Simulation summary

At the r2SCAN on HSE06 geometries level, a nitrogen atom occupying an oxygen lattice site (N_O) in quartz (silicon(IV) oxide) (P3₂21) (charge +1, spin 1, about C1 symmetry, nucleus: O with 2 Si at 1.58 to 1.63 Å, 2.66 Å from the atom with the most spin) (remark: HSE06, which gave the structure, may spread the hole too far) shows an electric quadrupole interaction constant eQV_zz/h of O-17 of -4.71 MHz and a ∫(ρ↑ − ρ↓) dV over the atom's Voronoi cell of 0.035 electrons.
At the r2SCAN on HSE06 geometries level, Si on Hf's site in monoclinic HfO2 (P21/c) (charge -1, spin 1/2, about C1 symmetry, nucleus: O with 3 Hf at 2.07 to 2.15 Å, 2.66 Å from the atom with the most spin) shows an electric quadrupole interaction constant eQV_zz/h of O-17 of 0.88 MHz and a ∫(ρ↑ − ρ↓) dV over the atom's Voronoi cell of 0.038 electrons.